Computed values

Bi2OF4 (space group R-3m)
functional: HSE06+D3
volume per atom: 16 Å³ per atom

ordered Mg₀.₂₅Cd₀.₂₅Zn₀.₅Te (space group No. 8)
functional: r²SCAN+rVV10
volume per atom: 31 Å³ per atom